Computed values

amorphous InGaZnO_x (In/Ga/Zn molar ratio 1/3/6), Zn atom (neighbours O at 1.95, 2.02, 2.13 and 2.32 Å; H at 1.62 Å; nearest metal Ga at 2.76 Å; 1.62 Å from the defect) at an O vacancy holding one H (charge -1; as H on metal; the missing O was bonded to 2 Ga and 1 Zn; nearest metals Ga at 1.8 Å, Zn at 2.0 Å, Ga at 2.4 Å, Zn at 2.5 Å and Zn at 3.1 Å); r²SCAN ΔSCF (remark: not checked against measurements; a learned potential made the glass; it may ionize in a larger cell; metals trap two of the electrons, and in HSE06 such forms are almost never as stable as charge +1; without the cell's charged background, about 0.2 eV higher per unit of positive charge); Zn 2p BE shift vs. mean Zn BE of the defect-free film -0.01 eV
the gas-phase reaction Ti(NEtMe)(OMe)3 → Ti(OMe)3 + NEtMe; PBE0-D3(BJ) (remark: not checked against measurements); BDE_298 278.4 kJ mol⁻¹; reaction entropy at 298 K and 1 bar 221 J/(mol K)
the gas-phase dissociative ionization e⁻ + WO2(NH2)2 → WO2(NH2) + NH2⁺ + 2 e⁻; B2GP-PLYP-D3(BJ)//ωB97X-D3(BJ) (remark: not checked against measurements); thermochemical onset at 0 K 15.46 eV
amorphous In-Ga oxide (In:Ga = 2:1), O atom (bonded to 2 In and 1 Ga; 3.47 Å from the defect) at interstitial H (charge +1; as a hydroxyl; nearest metals Ga at 2.3 Å, Ga at 2.5 Å, In at 2.7 Å, In at 3.1 Å and In at 3.3 Å); DFT-r2SCAN (remark: such values missed their lab check; a learned potential made the glass; includes a lasting rearrangement of the glass); ¹⁷O NMR quadrupolar coupling parameter C_Q 5.44 MHz; EFG asymmetry parameter η 0.24
amorphous In-Ga oxide (In:Ga = 1:1), Ga atom (neighbours O at 1.85, 1.91, 1.93, 1.95 and 1.96 Å; nearest metal Ga at 2.94 Å; 2.54 Å from the defect) at interstitial H (charge +1; as a hydroxyl; nearest metals Ga at 2.5 Å, Ga at 2.6 Å, In at 2.7 Å, In at 3.0 Å and In at 3.0 Å); DFT-r2SCAN (remark: such values missed their lab check; a learned potential made the glass); C_Q (e²qQ/h) of ⁷¹Ga 7.1 MHz; EFG asymmetry parameter η 0.88
trivalent Si center back-bonded to two Si atoms and one O atom near the Si(001)/HfSiO4 interface, 0.6 Å into the Si from interface 2, the lower (001) face of Si against HfSiO4, total charge 0, reaction: Si• + H2 → Si-H + H; RPBE (remark: one path at one site in one model; the released atom ends up bonded, not free; the same calculation in HSE06 missed its lab check); forward reaction barrier 0.69 eV; reverse reaction barrier 0.82 eV; energy difference between final and initial states, E_f − Ei -0.13 eV
gas-phase dissociative electron attachment e⁻ + AlMe2(NMe2) → AlMe2⁻ + NMe2; PBE0-D3(BJ)//ωB97X-D3(BJ) (remark: not checked against measurements); thermochemical onset at 0 K 3.08 eV
(0001) surface of β-Si3N4 with NH2 and NH coverages of 6.0 and 6.0 nm⁻², N atom (in C7H14HfN3; bonded to H, N and Hf; accepting an H bond from N) of the adsorbed product of the step N-Hf(C5H5)(NMe2)2* + N2H4 → N-Hf(C5H5)(NMe2)(NHNH2)* + HNMe2 (earlier: HfCp(NMe2)3 binds at N-H and loses NMe2 as HNMe2), coverage 0.67 × 10¹⁴ cm⁻²; HSE06 ΔSCF on r²SCAN+rVV10 geometries (remark: its lab check passed, but had no case like this; the product may have lower forms); N 1s XPS binding energy referred to the vacuum level of the surface before adsorption and calibrated to a single measured peak 402.84 eV; N 1s chemical shift referenced to the substrate's own N 1s line 2.40 eV
decomposition of adsorbed NCCHO to adsorbed HCO and adsorbed CN on the Cu(111) surface; harmonic transition-state theory on r²SCAN+rVV10//rev-vdW-DF2 (remark: the same calculation in rev-vdW-DF2 missed its lab check on barriers); log10 k_fwd (s⁻¹) at 200 °C 5.5; log10 k_fwd (s⁻¹) at 300 °C 6.8; log10 k_fwd (s⁻¹) at 400 °C 7.7; lg(k_rev/s⁻¹) at 300 °C, site-normalised, unit coverages 5.6; log10 of the reactive sticking coefficient at 300 °C -0.7
a-HfO2 (6.7 OH/nm²), inhibitor layer of butanoic acid (bound by nPrCOOH + OH* → C4H7O2* + H2O), surface cell area 1.19 nm²; ωB97M-V//r²SCAN+rVV10 (remark: r2SCAN+rVV10 missed its lab check on layers' densities and losses; one patch of a glass that a learned potential made); reaction energy per added molecule from 0 to 0.8 per nm² -0.62 eV; reaction energy per added molecule from 0.8 to 1.7 per nm² -0.80 eV; reaction energy per added molecule from 1.7 to 2.5 per nm² -1.07 eV; reaction energy per added molecule from 2.5 to 3.3 per nm² -1.37 eV; reaction energy per added molecule from 3.3 to 4.2 per nm² -0.35 eV; reaction energy per added molecule from 4.2 to 5 per nm² -0.18 eV
non-polar orthorhombic (Pbcn) HfO2 with Ge on 25% of the cation sites, stress-free, one quasi-random Hf24Ge8O64 cell; DFT-PBEsol (remark: not checked against measurements); calculated Eg (counting any defect levels) 3.52 eV
wurtzite GaN with 16.7% La on the cation sublattice, σ = 0, monodomain, single SQS configuration, Ga40La8N48; DFT (LDA) (remark: not checked against measurements); stiffness coefficient C11 264 GPa; stiffness coefficient C12 131 GPa; stiffness coefficient C13 108 GPa; stiffness coefficient C33 287 GPa; stiffness coefficient C44 65 GPa
Mo(110), with half a layer of O in threefold hollows (2×1), C atom (bonded to O, and to 2 Mo of the surface) of intact adsorbed CO, coverage 0.89 per nm²; r²SCAN ΔSCF on r²SCAN+rVV10 geometries; C 1s binding energy (referenced to the Fermi level, calibrated to one measured line) 285.23 eV
AlN(0001) with 3/4 ML NH2 and 1/4 ML NH3 on the top-layer Al atoms, reaction N-H* + Mo(NMe2)4 → N-Mo(NMe2)3* + HNMe2 (Mo(NMe2)4 = tetrakis(dimethylamido)molybdenum), 1.00 nm² supercell, gas pressure 10 Pa; transition-state theory on optB88-vdW//r²SCAN+rVV10 (remark: r2SCAN+rVV10 missed its lab check on sticking probabilities; a lower path may exist; a structure isn't fully relaxed; crowded by its periodic images; its electronic state is in doubt; the polar slab has an unscreened field); log10 of the net rate per site in s⁻¹ at 150 °C, ignoring competing reactions -14.4; log10 of the net rate per site in s⁻¹ at 250 °C, ignoring competing reactions -12.5; log10 of the net rate per site in s⁻¹ at 350 °C, ignoring competing reactions -11.2; log10 of the net rate per site in s⁻¹ at 450 °C, ignoring competing reactions -10.3
gas-phase reaction Zr(NMe2)3(NEtMe) → Zr(NHMe)(NMe2)3 + C2H4; transition-state theory on CCSD(T)//PBE0-D3(BJ) (remark: not checked against measurements); log10[k∞(200 °C)/s⁻¹] -17.1; log10[k∞(300 °C)/s⁻¹] -11.8; log10[k∞(400 °C)/s⁻¹] -8.1
a-InGaZnO4 (low density, 5.53 g/cc), O atom (bonded to 1 Ga and 2 Zn; 3.69 Å from the defect) at an O vacancy (charge 0; the missing O was bonded to 2 Ga and 2 Zn; nearest metals Ga at 1.2 Å, Zn at 1.8 Å, Zn at 1.9 Å, Ga at 2.6 Å and Ga at 2.9 Å); DFT-r2SCAN (remark: such values missed their lab check; a learned potential made the glass); ¹⁷O NMR quadrupolar coupling parameter C_Q 5.14 MHz; EFG asymmetry parameter η 0.86